Calculated properties

LiPdCu6 [P4/mmm], 1 + 1 superlattice; r²SCAN+SOC; density of states within about 0.4 eV of the Fermi energy: 0.264 states/eV per atom
Mo2FeCoIr4 [Pmmm], 2 + 2 superlattice; MACE-MPA-0 (machine-learned potential); cell volume per atom: 13.8 Å³/atom
Sr2SbBr [#166]; mBEEF; m_e*: 0.45 mₑ
TaMnO2F4 [#123], SL with (m, n) = (1, 1); PBEsol (remark: doubtful: two programs disagree under PBEsol); Im(ñ) at 589 nm: 0.253
TaWRh4Ni2 [#38], SL with (m, n) = (1, 1); PBEsol; density of states within about 0.4 eV of the Fermi energy: 0.636 states/eV per atom; highest Γ-point phonon frequency of the simulation cell: 281.6 cm⁻¹
TiTa [Pmmn]; PBEsol; ΔH_f: 0.06 eV per atom
CuBSeS [#81], SL with (m, n) = (2, 2); HSE06; computed bandgap: 2.59 eV
VPdPt4 [#12]; HSE06; density of states within about 0.4 eV of the Fermi energy: 0.741 states/eV per atom
Ir3Ge2 [P-3m1]; PET-OMat-S (machine-learned potential); ΔH_f: -0.14 eV per atom
AgCuAuBr4 [#82]; r²SCAN; cell volume per atom: 27.7 Å³/atom
SnGeO4 [I-4m2]; LAK; cell volume per atom: 12.2 Å³/atom
VCrPt2 [#123], SL with (m, n) = (4, 4); PBEsol; cell volume per atom: 13.5 Å³/atom
Pt4CoNi [#123], SL with (m, n) = (1, 1); HSE06; computed bandgap: 0.00 eV
Li2CaPH [#63]; HSE06; computed bandgap: 1.92 eV
MnPd4Cu3 [#123]; LDA; density of states within about 0.4 eV of the Fermi energy: 0.535 states/eV per atom; near-E_F spin polarization: 19.25 %; largest local magnetic moment (spin contribution): 3.583 Bohr magnetons
CaBiSbO4 [#8], SL with (m, n) = (1, 1); r²SCAN; median optical transition energy: 6.730 eV